When tetragonal Th(BH4)4 (I422) is calculated with r²SCAN+rVV10, the magnetic moment is 0.00 μB per atom.
We ran r²SCAN+rVV10 on monoclinic K4Li2HgS4 (C2/m) and found that its magnetic moment is 0.00 μB per atom.